DFT results

compound; space group; case; theory; remark; result; expt.
monoclinic strontium zirconium trioxide (SrZrO3); C2/c; -; rSCAN; doubtful: it includes the strain energy of another functional's geometry; formation energy per atom -3.52 eV/atom; SrZrO3 (Pnma): formation enthalpy -1767.3 kJ/mol, or -3.6634 eV/atom (298 K)
rhombohedral zirconium tungsten titanium carbide Zr2WTi2C5; R-3m; Si(C) (next to 6 Ti), 1 in 20; r²SCAN+SOC; doubtful: it includes the strain energy of another functional's geometry; substitutional energy 2.86 eV; -
double perovskite strontium aluminum tantalate; -; Pd(Ta), 1 in 4; LDA; doubtful: the moment doesn't fit the electron count, so bands are partly filled on this k-mesh; "calculated max. energy gap near EF 1.847 eV; calculated HOMO-LUMO gap 0.000 eV"; -
tetragonal zirconium chromium boride ZrCrB; P4/nmm; -; PBEsol; -; bulk modulus K 201 GPa; -
tetragonal Ti-Ir-Pt compound TiIrPt2; P4/mmm; Ni(Pt), 1 in 16; r²SCAN+rVV10; -; N(E) within ~0.4 eV of EF 0.495 states/eV per atom; -
monoclinic Sr-Pd-Au-Zn compound Sr4Pd3AuZn4; Pm; -; PBEsol; -; bulk modulus K 61 GPa; -
tetragonal barium vanadium oxide Ba2V2O5; P4/mmm; -; OFR2; -; N(E) within ~0.4 eV of EF 0.542 states/eV per atom; -
MgZn2WN4; I-42m; -; HSE06; -; formation energy per atom -0.48 eV/atom; -
tetragonal Pd-Ni-Ag compound Pd6NiAg; P4/mmm; neutral Pd(Ag), 32-atom cell; TM; -; "N(E) within ~0.4 eV of EF 1.266 states/eV per atom; degree of spin polarisation around EF -34.04 %; total spin moment ms of the cell 10.26 μ_B; maximum local spin moment 1.021 μ_B"; -
monoclinic Cu2HgSiTe3S; Cm; -; HSE06; -; "avg. distance from Te to its 4 NNs 2.640 Å; avg. distance from S to its 4 NNs 2.401 Å"; -
rhombohedral diiron trioxide (Fe2O3); R-3c; (10-11) surface, 7.8 Å film; WC; -; "N(E) within ~0.2 eV of EF 0.618 states/eV per atom; degree of spin polarisation around EF -52.51 %; maximum local spin moment 2.423 μ_B"; -
tetragonal Pt-Cu compound Pt5Cu4(100) surface; I4/mmm; 12.1 Å film; r²SCAN+SOC; doubtful: it includes the strain energy of another functional's geometry; surface formation energy 1.82 J/m^2; -
cubic Hf-Cr-Fe-Al compound HfCrFeAl(110) surface; F-43m; 6.5 Å film; PBEsol; -; surface formation energy 2.48 J/m^2; -
hexagonal Pt-Ag compound Pt13Ag3; P-6m2; Au(Pt) (next to 2 Ag and 10 Pt), 1 in 26; PBEsol; -; substitutional energy 0.20 eV; -
rhombohedral Ba-Ir-Pt-Au compound Ba6IrPtAu2; R3; neutral Pt(i), 30-atom cell; HSE12s; -; N(E) within ~0.4 eV of EF 0.540 states/eV per atom; -
Ti3CrCuTe8; R3m; -; r2SCAN; -; volume 27.0 Å³ per atom; -